First-principles data

When YGaAl2N4 in P3m1 is calculated with HSEsol, the calculated largest Eg near the Fermi energy is 3.169 eV and the calculated energy gap between occupied and unoccupied states is 3.169 eV.